Computed values

[HSE06] Sb4Te3 (space group R-3m), Se substituting for Te (3-fold site), 16.7% Se: calculated gap between filled and empty levels = 0.178 eV
[HSE06] kesterite-type Cu2ZnSnSe4: calculated gap between filled and empty levels = 0.802 eV
[PBE0-1/3] Mg2MoInO6 (space group R3), Li substituting for Mg (site 1 of 2), 1 in 8: calculated gap between filled and empty levels = 3.316 eV, net spin moment of the cell = 3 μB, largest spin moment on one atom = 0.556 μB
[HSE06] In2Ga4P3As3 (space group P-4m2, #115), H_{i}^0 defect, 24-site supercell: calculated gap between filled and empty levels = 0.499 eV, net spin moment of the cell = 1 μB, largest spin moment on one atom = 0.226 μB
[DD-r²SCANH] Cs2RbAlCl6 (space group Fm-3m, #225), Cl_{i}^0 defect, 30-site supercell: calculated gap between filled and empty levels = 4.364 eV, net spin moment of the cell = 1 μB, largest spin moment on one atom = 0.656 μB
[r2SCAN] Ga3B3NAs5 (space group P2): calculated gap between filled and empty levels = 0.148 eV
[r²SCAN+rVV10] rhombohedral BaBiO3 (space group R-3, #148), Co_{Bi} defect (site 2 of 2), on 1 of 6 sublattice sites (remark: doubtful: the moment doesn't fit the electron count, so bands are partly filled on this k-mesh): calculated gap between filled and empty levels = 0.000 eV
[r2SCAN] B4PAsSb2 (space group I-42m, #121), V_{Sb}^0 defect, 32-site supercell: calculated gap between filled and empty levels = 0.000 eV